SnGeSi4 (P3m1) (-0.8% uniaxial strain along [0001]) was studied in HSE06, where its cell volume per atom equals 22.6 Å³ per atom.

Within HSE06, monoclinic Li2ZnSiS2Se2 (No. 5) is found to have a ρ_calc of 3.293 g/cm3, a nearest-neighbor distance averaged over all atoms of 2.271 angstrom, a cell parameter a of 12.65 angstrom, a unit cell dimension b of 5.380 angstrom, a unit cell dimension c of 5.358 angstrom and a cell angle beta (conventional cell) of 114.3 degrees.

Experiment gives PbMoO4 (I41/a) a refractive index of 2.402 (wulfenite, tetragonal, at 671 nm). Within HSE06+BSE, scheelite-type lead molybdenum oxide is found to have a binding energy of the lowest Q = 0 exciton of 0.431 eV, a lowest dipole-allowed exciton energy of 3.452 eV and a refractive index n at 589 nm with electron-hole interaction of 2.515.

Within r²SCAN, Ca3Zn5S7Se (P3m1) is found to have a calculated energy band gap of 1.92 eV.

orthorhombic TaTiB4 (No. 51) (2 + 2 superlattice) was studied in r²SCAN, where its mean separation ⟨d⟩ between tantalum and its 12 closest neighbors equals 2.412 angstrom.

Within r²SCAN, Nb4Se3S (P-6m2) (at 10 GPa) is found to have a minimum optical phonon frequency ω_min at the Γ point (imaginary modes negative) of 94.59 cm^-1.

Within HSE06, orthorhombic Sc4BiSb3 (No. 65) is found to have a cell volume per atom of 25.7 Å³ per atom.

rhombohedral AuGaS2 (No. 166) was studied in MACE-MPA-0 (machine-learned potential) (remark: without LO-TO splitting), where its top zone-centre optical mode equals 408 cm^-1.

Within HSE06, trigonal Cr2SiMoC4 (No. 156) is found to have a calculated energy band gap of 0.00 eV.

trigonal NbMoSeTe3 (No. 156) was studied in MS2 (remark: doubtful: it includes the strain energy of another functional's geometry), where its formation energy per atom equals -0.51 eV atom⁻¹.

Within r²SCAN, orthorhombic AgPdO2 (No. 47) is found to have a cell volume per atom of 13.6 Å³ per atom.

tetragonal CdCu2Zn4 (No. 139) was studied in vdW-DF2, where its electronic density of states near the Fermi level (within about 0.2 eV) equals 0.355 states/eV per atom.